First-principles data

ScBCO, 2D sheet by GGA-PBE (remark: doubtful) → ionization potential (IP) 4.8 eV
TiZrHf2O8 (space group #38) by GGA-PBEsol → cell parameter a 3.523 Å, b 7.032 Å, unit cell dimension c 10.29 Å, calculated density 8.129 g cm⁻³, mean NN distance 2.001 Å
SnGe2SiO8 (space group #47), under uniaxial strain of +2% in the [010] direction by GGA-PBE → m_e* 0.22 m_0
MoZrS4 (space group #10), at 4 GPa by GFN1-xTB (tight binding) (remark: doubtful: it relaxed to a cell whose proportions differ from the given one's by over 8%) → V/N 18 Å³/atom
Sc2Y3In3O12 (space group R3) by LAK → m_e* 0.43 m_0
PtTe2, sheet by GGA-PBEsol → calculated minimum direct band gap 1.059 eV
B4Al4N5P3 (space group Pm) by PET-OMat-S (machine-learned potential) → softest optical mode frequency at q = 0 (negative if unstable) 89.49 1/cm
LuIn3 (space group Pm-3m), on the lattice of LaIn3 by r²SCAN (remark: doubtful) → DOS within ~0.2 eV of E_F 0.404 states/eV per atom, average electron speed at the Fermi level 8.175 10⁵ m/s
Ca2V2O5 (space group Pbam), -1.2% uniaxial strain along [100] by GGA-PBE (remark: not the ground state) → longest O–neighbour distance in the first coordination sphere 1.955 Å, avg. transverse strain ε_T 0.396 %
Na3As (space group Fm-3m), -1.5% uniaxial strain along [110], other dimensions held by GW (G0W0@PBE) → calculated bandgap energy 0.8 eV
ZnSiN2 (zinc silicon nitride) (space group #187) by PBE+D3(BJ) → ΔH_f 0.4 eV per atom
CuAlO2 (space group P4mm), on the lattice of CuGaO2 by LDA+U → calculated bandgap energy 0.0 eV